{"formula": "Ba3GaO3(BO3)", "sg": "No. 4", "case": "no spin", "xc": "r2SCAN+U", "formation energy per atom [eV atom⁻¹]": -2.83}
{"formula": "Tl2CuBeF6", "sg": "No. 11", "xc": "the learned potential PET-MAD, at its own relaxed structure and not DFT's", "V_atom (MLIP) [A^3/atom]": 15.74, "MLIP formation energy [eV atom⁻¹]": -2.311, "energy with respect to competing phases using a machine-learning interatomic potential [meV/atom]": 44}
{"formula": "Rb4PdBr2", "sg": "No. 123", "xc": "r2SCAN+rVV10", "average volume per atom [A^3/atom]": 39.6}
{"formula": "Cs2TlGaF6", "sg": "No. 146", "xc": "DFT-r2SCAN", "average volume per atom [A^3/atom]": 20.3}
{"formula": "CdCr8Ge3Se16", "sg": "No. 160", "xc": "DFT-r2SCAN", "net magnetization [μ_B/atom]": 0.86}
{"formula": "Mg3NiO4", "sg": "Pm-3m", "xc": "DFT-HSE06", "largest local moment [μ_B]": 1.67, "volume magnetization μ_0M [T]": 0.00, "energy change from FM to the most stable non-FM ordering [meV per magnetic atom]": -135}
{"formula": "Ca4Cu7P5", "sg": "No. 160", "xc": "DFT-r2SCAN", "theoretical density [g/cm³]": 4.70, "energy relative to the most stable decomposition products [meV/atom]": 24, "E_coh [eV atom⁻¹]": 4.04, "total density of states (TDOS) at E_F [per eV per atom]": 0.20}
{"formula": "K2B2S3O13", "sg": "C2", "xc": "DFT-r2SCAN", "net magnetization [μ_B/atom]": 0.00}
{"formula": "K2SnBr6", "sg": "No. 148", "xc": "r2SCAN+rVV10", "formation energy per atom [eV atom⁻¹]": -1.36, "lab value": "K2SnBr6 (phase not stated): formation enthalpy -1218 kJ/mol (298 K)"}
{"formula": "NaPa(AsO4)2", "sg": "No. 12", "xc": "DFT-r2SCAN", "average volume per atom [A^3/atom]": 15.6}
{"formula": "U2AsN2", "sg": "No. 164", "xc": "DFT-r2SCAN", "theoretical density [g/cm³]": 11.07, "energy relative to the most stable decomposition products [meV/atom]": -73, "E_coh [eV atom⁻¹]": 6.25, "total density of states (TDOS) at E_F [per eV per atom]": 0.42}
{"formula": "Cs2CaBr4", "sg": "I4/mmm", "xc": "the Wannier-Mott model (on r2SCAN's masses and permittivity)", "Wannier–Mott exciton Rydberg energy Ry* [eV]": 0.727, "Wannier-Mott exciton radius [Å]": 3.7}
{"formula": "KBS2O8", "sg": "P1", "xc": "DFT-HSE06", "calculated E_g (direct) [eV]": 8.11}
{"formula": "Ca3PdBr4", "sg": "No. 164", "xc": "r2SCAN+rVV10", "net magnetization [μ_B/atom]": 0.00}
{"formula": "U2NSe2", "sg": "No. 62", "xc": "r2SCAN+rVV10", "formation energy per atom [eV atom⁻¹]": -1.70}
{"formula": "NdPt3Si2", "sg": "No. 74", "xc": "DFT-PBEsol", "remark": "4f moments left out", "net magnetization [μ_B/atom]": 0.00}
{"formula": "MgMnF4", "sg": "No. 14", "xc": "r2SCAN+U", "average volume per atom [A^3/atom]": 12.0}
{"formula": "sulvanite Cu3NbSe4", "sg": "No. 215", "xc": "r2SCANh", "net magnetization [μ_B/atom]": 0.00}
{"formula": "ThPtGe", "sg": "No. 216", "xc": "DFT-r2SCAN", "average volume per atom [A^3/atom]": 24.2}
{"formula": "BeAlBS4", "sg": "No. 62", "xc": "r2SCANh", "average volume per atom [A^3/atom]": 16.4}
{"formula": "CaCo4O5", "sg": "No. 166", "xc": "r2SCAN+U", "average volume per atom [A^3/atom]": 10.4}
{"formula": "CsAg3Te2", "sg": "C2/m", "xc": "r2SCAN+rVV10", "average volume per atom [A^3/atom]": 29.4}
{"formula": "NaTl2Cl3", "sg": "No. 139", "xc": "r2SCAN+rVV10", "average volume per atom [A^3/atom]": 28.9}
{"formula": "LiCdP7", "sg": "P321", "xc": "DFT-r2SCAN", "formation energy per atom [eV atom⁻¹]": -0.20}